Simulation summary

| compound | symmetry | system | theory | QB(Cd, TS) from Bader charge analysis [e] | local magnetic moment on Cd in the transition state [Bohr magnetons] | transition-state relaxation volume [Å^3] | minimum Cd-N distance at the transition state [Å] | minimum Cd-Ta distance at the transition state [Å] |
|---|---|---|---|---|---|---|---|---|
| TaN | P-62m, hexagonal | cadmium diffusion by exchange with a vacancy, replacing tantalum, with a tantalum-site vacancy as its partner | DFT (r2SCAN) | 1.07 | 0 | 4.7 | 2.26 | 2.92 |